NbTi4N4 [I4/m, #87]; PBEsol; cell volume per atom 10 Å3/atom
ordered ZnGa1.5Al1.5 [Immm, #71]; r2SCAN; cell volume per atom 16 Å3/atom